First-principles data

According to r²SCAN-D4//ωB97X-D3(BJ), the bimolecular gas-phase exchange TaCl5 + GeH4 → TaHCl4 + GeH3Cl (remark: not checked against measurements) has an enthalpy of reaction at 298 K of 63.0 kJ mol⁻¹.
At the r²SCAN-D4//ωB97X-D3(BJ) level, the gas-phase abstraction reaction of Br atoms with B(CH3)3 to give B(CH2)(CH3)2 and HBr shows an enthalpy of reaction at 298 K of 21.1 kJ mol⁻¹.
At the PBE0-D3(BJ)//ωB97X-D3(BJ) level, the gas-phase ligand exchange Ta((CH3)3CN)(N(CH3)2)3 + BH3 → TaH((CH3)3CN)(N(CH3)2)2 + BH2N(CH3)2 (remark: not checked against measurements) shows an enthalpy of reaction at 298 K of -80.1 kJ mol⁻¹.
At the r²SCAN-D4//ωB97X-D3(BJ) level, the gas-phase protolysis ScCp2Cl + HI → ScCp2I + HCl (remark: the same calculation in ωB97M-V missed its lab check on transition metals' reaction enthalpies) shows an enthalpy of reaction at 298 K of 4.7 kJ mol⁻¹.